Calculated properties

Q: What does PBEsol on rescaled r²SCAN geometries give for the V_Si–S complex in nickel monosilicide (Pnma) (remark: not checked against measurements)?
A: The log10 of the vacancies per host atom needed to trap half of the S (100 °C) is -58.2, the log10 of the vacancies per host atom needed to trap half of the S (400 °C) is -32.4 and the log10 of the vacancies per host atom needed to trap half of the S (800 °C) is -20.5.